Na2CuAsS4 (No. 82) | r2SCAN+rVV10 | calculated least direct gap 1.61 eV
Zn3H2Cl4 (No. 43) | DFT-HSE06 | calculated least direct gap 5.83 eV | density 2.63 g/cm³ | energy above competing phases 32 meV/atom
CsAlTiO4 (No. 33) | DFT-HSE06 | calculated least direct gap 6.37 eV
PbNb2O6 (R3m), no spin | r2SCAN+rVV10 | calculated least direct gap 2.88 eV
ZrCl2 (P63/mmc) | HSE06+D3 | calculated least direct gap 2.11 eV | density 4.40 g/cm³ | energy above competing phases -110 meV/atom
MgSc(CN2)N (No. 160) | DFT-HSE06 | calculated least direct gap 4.80 eV
K4Zn7Sn6Sb10 (No. 160) | DFT-HSE06 | calculated least direct gap 0.55 eV | calculated band gap with spin-orbit coupling 0.53 eV | density 5.17 g/cm³ | energy above competing phases 63 meV/atom
CaTh2CuAs3Te (No. 5) | DFT-HSE06 | calculated least direct gap 1.11 eV
Li2MgSn2Te4 (No. 166) | DFT-HSE06 | calculated least direct gap 1.28 eV | calculated band gap with spin-orbit coupling 0.96 eV
NiPtS2Cl2 (P-3m1) | DFT-HSE06 | calculated least direct gap 2.76 eV
calcium titanate (CaTiO3) (No. 167) | DFT-HSE06 | calculated least direct gap 3.92 eV | density 4.06 g/cm³ | energy above competing phases 12 meV/atom; vs experiment: CaTiO3 (orthorhombic perovskite, Pnma): smallest direct gap = 3.5 eV (Gamma-Gamma, approximate); CaTiO3 (perovskite, orthorhombic, Pnma): density = 4.01 g/cm³
K3NaSn4O6 (R3) | DFT-HSE06 | calculated least direct gap 1.62 eV